Computed values

| compound | case | method | remark | result |
|---|---|---|---|---|
| bare Ru(0001) slab | reaction Hf(NMe2)4 → Hf(NMe2)3* + NMe2* (Hf(NMe2)4 = tetrakis(dimethylamido)hafnium) at a full inhibitor layer of 1-hexyne (bound by BuCCH → C6H9* + ½ H2; 6.3 per nm²), simulation cell cross-section 1.57 nm² | rev-vdW-DF2//r²SCAN+rVV10 | not checked against measurements; a structure isn't fully relaxed; a surface atom is drawn up, over an unknown barrier; from a constrained structure, not a true saddle | ΔE‡ relative to the separated reactants 8.18 eV; surface reaction barrier starting from the adsorbed state 8.71 eV; shift of the transition-state energy by the inhibitor, inhibited less uninhibited surface, each at its best site 10.73 eV |
| a-SiO₂ with an OH site density of 4.1 sites/nm² | reaction [C2H5O]* + MoF6 → F* + [C2H5O]MoF5 at a full inhibitor layer of ethanol (bound by EtOH + OH* → C2H5O* + H2O; 3.4 per nm²), less one molecule per cell,, simulation cell cross-section 1.45 nm² | HSE06-D3(BJ)//r²SCAN+rVV10 | not checked against measurements; one patch of a glass that a learned potential made; the slab has a lower form | ΔE‡ relative to the separated reactants 1.01 eV; surface reaction barrier starting from the adsorbed state 1.39 eV; reaction energy from the separated reactants to the adsorbed products -0.98 eV; ΔE_rxn (separated reactants → separated products) -0.49 eV |
| amorphous Si3N4 with 4.3 NH2 and 4.3 NH per nm² | reaction [C2H3O2]* + TiCl4 → Cl* + [C2H3O2]TiCl3 at a full inhibitor layer of acetic acid (bound by AcOH + NH2* → C2H3O2* + NH3; 4.3 per nm²), 1.16 nm² cell | optB88-vdW//r²SCAN+rVV10 | not checked against measurements; its edge-sharing tetrahedra may be unusually reactive; one patch of a glass that a learned potential made; the slab has a lower form | ΔE‡ relative to the separated reactants 0.47 eV; surface reaction barrier starting from the adsorbed state 1.53 eV; ΔE_rxn (separated reactants → separated products) 0.41 eV |
| a-Al₂O₃ with an OH site density of 7.2 sites/nm² | reaction [C5H7O2]* + MoCp2H2 → H* + [C5H7O2]MoH(C5H5)2 (MoCp2H2 = bis(cyclopentadienyl)dihydridomolybdenum) at a full inhibitor layer of acetylacetone (enol) (bound by Hacac + OH* → C5H7O2* + H2O; 3.6 per nm²), simulation cell cross-section 1.11 nm² | rev-vdW-DF2//r²SCAN+rVV10 | not checked against measurements; from a constrained structure, not a true saddle; one patch of a glass that a learned potential made; the slab has a lower form | ΔE‡ relative to the separated reactants 8.22 eV; surface reaction barrier starting from the adsorbed state 8.78 eV |
| bare W(110) | reaction MoF6 → MoF5* + F* at a full inhibitor layer of acetylacetone (enol) (bound by Hacac → C5H7O2* + ½ H2; 2.7 per nm²), 1.48 nm² cell | rev-vdW-DF2//r²SCAN+rVV10 | not checked against measurements; the inhibitors move aside, over an unknown barrier; the top may be a constrained point on the way into the layer | ΔE‡ relative to the separated reactants -0.26 eV; shift of the transition-state energy by the inhibitor, inhibited less uninhibited surface, each at its best site 2.35 eV |
| pristine TiN(100) | reaction [CO2]H* + RuO4 → [CO2]ORuO2(OH)* at a full inhibitor layer of HCOOH (bound by HCOOH → CHO2* + ½ H2; 5.6 per nm²), simulation cell cross-section 1.78 nm² | optB88-vdW//r²SCAN+rVV10 | not checked against measurements; its electronic state is in doubt | ΔE‡ relative to the separated reactants -0.23 eV; reaction energy from the separated reactants to the adsorbed products -2.06 eV |
| a-HfO₂ with an OH site density of 6.7 sites/nm² | reaction Hf(NMe2)4 → HfC8H24N4(H)* (in which the surface's O-H bond parts, with what it took from the surface in brackets; Hf(NMe2)4 = tetrakis(dimethylamido)hafnium) at a full inhibitor layer of (diethylamino)trimethylsilane (bound by SiMe3(NEt2) + H* → SiC3H9* + C4H11N; 2.5 per nm²), less one molecule per cell,, simulation cell cross-section 1.19 nm² | r²SCAN+rVV10 | not checked against measurements; one patch of a glass that a learned potential made | ΔE‡ relative to the separated reactants -0.73 eV; surface reaction barrier starting from the adsorbed state 0.31 eV; shift of the transition-state energy by the inhibitor, inhibited less uninhibited surface, each at its best site 1.72 eV |